{"formula": "bare RuAl(110)", "case": "surface Al atom (bonded to 6 Ru and 3 Al, and to N of the adsorbate; 0.1 Å above the adsorbate-free surface's top heavy atom) beside reacted Sn(NMe2)4 (split into C6H18N3Sn (on Al and Ru) and C2H6N (on Al and Ru)), coverage 1.00 per nm²", "xc": "r2SCAN+rVV10", "remark": "other products may be lower", "shortest Al-Ru bond distance [Å]": 2.50, "maximum Al–Ru bond length [Å]": 2.75, "length of the shortest aluminum–aluminum bond [Å]": 2.94, "largest bond length d(Al–Al) [Å]": 3.01, "distance from surface Al to the bonded N atom of the adsorbate [Å]": 1.96}